TiFeP [P-62m] was studied in optB86b-vdW+SOC, where its N(E) within ~0.2 eV of EF equals 0.766 states/eV per atom.
monoclinic HfVSe3Te [Cm] was studied in rVV10, where its N(E) within ~0.2 eV of EF equals 0.541 states/eV per atom, its spin polarisation near the Fermi level equals 71.17 % and its maximum site-projected spin moment equals 1.379 μ_B.
monoclinic TiNbGe2Si2 [C2] was studied in PBEsol, where its N(E) within ~0.2 eV of EF equals 0.285 states/eV per atom.
Within r2SCAN+D3(BJ), the (110) surface of CaSc4Ga5 [P4/mmm] (7.1 Å film) (remark: doubtful) is found to have a N(E) within ~0.2 eV of EF of 0.758 states/eV per atom.
the rhombohedral Co3Zn (11-20) surface [R-3m] (7.5 Å thick) was studied in r2SCAN, where its N(E) within ~0.2 eV of EF equals 0.647 states/eV per atom, its spin polarisation near the Fermi level equals -49.72 % and its maximum site-projected spin moment equals 2.053 μ_B.
Within r2SCAN, the tetragonal YRu4P2 (001) surface [P4_2/mnm] (3.7 Å thick) is found to have a N(E) within ~0.2 eV of EF of 1.003 states/eV per atom.
Within r2SCAN, the (110) surface of La8PtAu2 [C2/m] (5.0 Å film) is found to have a N(E) within ~0.2 eV of EF of 1.270 states/eV per atom.
the hexagonal ScZrIn (10-10) surface [P6_3/mmc] (8.6 Å thick) was studied in r2SCAN+D3(BJ)-ATM (remark: doubtful: the cells may differ in a second way, such as a distortion that only some of them made, so their differences needn't come from the stated change), where its N(E) within ~0.2 eV of EF equals 1.115 states/eV per atom.